First-principles data

Q: What does r2SCAN give for the (001) surface of Ba3Al12S20 (P21)?
A: The surface energy is 0.57 J/m².